Calculated properties

Compound, Symmetry, System, Method, Result
Pd2 Rb4 S3 Se1, Cm, -, r²SCAN, static dielectric constant 8.6
Cs2CaCd2Se4, C2/m, -3% biaxial strain in the (010) plane, HSE06, theoretical band gap 2.38 eV